Calculated properties

We ran r2SCAN on intermetallic Au3Ga2Bi (Pmmn, No. 59) and found that its ħω_p (intraband, unscreened) is 5.39 eV, its smallest principal value of unscreened ħω_p is 4.42 eV, its energy of the lowest plasmon mode is 10.51 eV, its −Re(ε)/Im(ε) at a wavelength of 633 nm is 0.47, its solar-weighted absorptance of an optically thick sample is 28 % and its luminous transmittance T_lum for a 10 nm thin film is 15 %.
When intermetallic La2NiPd3Ga4 (P-4m2, No. 115) is calculated with r2SCAN, the per-atom electron population of the occupied Pd(4d) states is 9.2, the Pd 4d-band center vs. EF (occupied states) is -3.56 eV, the per-atom electron population of the occupied Ga(4s) states is 1.2, the Ga 4s-band center vs. EF (occupied states) is -6.59 eV, the per-atom electron population of the occupied Ga(4p) states is 2.1 and the Ga 4p-band center vs. EF (occupied states) is -2.66 eV.
We ran r2SCAN+U on thallium plutonium tin bromide (TlPuSn2Br8) (P-1, No. 2) and found that its mean atoms-in-molecules (AIM) charge on Tl is 0.72 e, its mean atoms-in-molecules (AIM) charge on Pu is 1.95 e, its mean atoms-in-molecules (AIM) charge on Sn is 1.22 e and its mean atoms-in-molecules (AIM) charge on Br is -0.64 e.
We ran r2SCAN+rVV10 on AmBr2 (Pnma) and found that its convex hull distance ΔE_hull is 15 meV atom⁻¹, its cohesive energy is 3.93 eV atom⁻¹, its calculated density is 6.88 g/cm³ and its formation energy per atom including spin-orbit coupling is -1.987 eV atom⁻¹. When AmBr2 (SrBr2 type, P4/n) is measured, the density is 7 g/cm³.
When (NH4)2V(NH3)Cl5 (Pnma, No. 62) is calculated with r2SCAN+U+rVV10, the shortest N–H distance is 1.02 Å, the shortest V–N distance is 2.11 Å, the shortest H–Cl distance is 2.24 Å and the shortest V–Cl distance is 2.34 Å.
We ran r2SCAN+rVV10 on Ag2GeTeS2 (Imm2, No. 44) and found that its second-order elastic constant C44 is 20.4 GPa, its second-order elastic constant C55 is 15.2 GPa and its second-order elastic constant C66 is 5.2 GPa.
When HgRuBr2F4 (C2/m) is calculated with r2SCAN+rVV10 shifted to the HSE06 gap, the refractive index n (λ → ∞) is 2.09, the high-frequency dielectric constant ε∞ is 4.38, the index of refraction at 589 nm is 2.20, the static electronic birefringence is 0.434, the birefringence at 589 nm is 0.531 and the E_onset (direct absorption, α = 1/μm) is 2.40 eV.
When C14H20N6NiS4 (P-1, No. 2) is calculated with r2SCAN+rVV10, the mean atoms-in-molecules (AIM) charge on Ni is 0.52 e, the mean atoms-in-molecules (AIM) charge on C is 0.36 e, the mean atoms-in-molecules (AIM) charge on N is -1.23 e, the mean atoms-in-molecules (AIM) charge on H is 0.12 e and the mean atoms-in-molecules (AIM) charge on S is -0.15 e.
When HfVRhAl (F-43m) is calculated with HSE06, the computed Eg^dir is 1.38 eV and the bandgap calculated with spin–orbit coupling (SOC) is 1.19 eV.
We ran r2SCAN+rVV10 on C12H11IN2O (P-1) and found that its heat of formation is -0.1 eV atom⁻¹.
We ran r2SCAN on intermetallic MgRhAl11 (C2/m, No. 12) and found that its mean atoms-in-molecules (AIM) charge on Mg is 1.55 e, its mean atoms-in-molecules (AIM) charge on Rh is -4.01 e and its mean atoms-in-molecules (AIM) charge on Al is 0.22 e.
We ran r2SCAN on BaTbIO6 (P312, No. 149) and found that its m* of holes parallel to the (001) plane is 3.8 m_0 and its hole effective mass along c is 4.8 m_0.
When KNp(SO4)2 (P-1, No. 2) is calculated with r2SCAN+U, the Vzz(K) is 1.93 ×10²¹ V/m², the asymmetry parameter of the electric field gradient at K is 0.48, the K quadrupolar coupling magnitude is 2.82 MHz and the highest zero-field quadrupole resonance frequency of the K nuclei is 1.46 MHz.
We ran HSE06 on Sr3SbO6 (R-3, No. 148) and found that its computed energy band gap is 0.6 eV.
We ran r2SCAN+rVV10 on Hf3TiBi4 (Pmmn) and found that its total DOS at the Fermi energy calculated with SOC is 0.56 per eV per atom.
When C10H8FeN4O2 (P-1, No. 2) is calculated with r2SCAN+rVV10, the electron effective mass me* (18° off the b-axis) is 5.8 m_0, the effective electron mass at 17° to the ab-plane normal is 8.2 m_0 and the electron effective mass m* along a direction tilted 17° from the reciprocal axis a* is 24 m_0.
We ran r2SCAN on CoIn (P6/mmm) and found that its second-order elastic constant C11 is 183 GPa, its second-order elastic constant C12 is 104 GPa, its second-order elastic constant C13 is 36.4 GPa, its second-order elastic constant C33 is 197 GPa and its second-order elastic constant C44 is 39.5 GPa.
We ran r2SCAN on AgAlS2 (Pna21) and found that its electron effective mass along the c axis is 0.23 m_0, its effective electron mass in the b direction is 0.26 m_0 and its effective electron mass in the a direction is 0.27 m_0.
When thallium scandium iodide (TlScI4) (C2/m, No. 12) is calculated with r2SCAN+rVV10, the shortest Sc–I distance is 2.85 Å and the shortest Tl–I distance is 3.43 Å.
When Na2U2SnSe6 (C2/m) is calculated with r2SCAN+rVV10, the heat of formation is -1.3 eV atom⁻¹.
We ran r2SCAN on Ca2Pd3Ga4Sn (P-4m2) and found that its width of the energy range where the principal components of Re ε differ in sign is 0.00 eV and its avg. Im ε_inter for λ from 800 to 2500 nm is 41.
We ran r2SCAN+rVV10 on zinc palladium bromide (ZnPdBr6) (C2/m, No. 12) and found that its effective electron mass at 12° to the ab-plane normal is 0.23 m_0, its effective electron mass in the b direction is 0.30 m_0 and its conduction-band effective mass at 12° from the a axis is 10 m_0.
We ran r2SCAN+U on calcium manganese oxide (CaMn7O12) (Im-3, No. 204) and found that its O magnetic moment is -0.04 Bohr magnetons.
We ran r2SCAN+rVV10 on chromium uranium selenide (CrUSe4) (P2/m, No. 10) and found that its shortest Cr–Se distance is 2.55 Å and its shortest U–Se distance is 2.71 Å.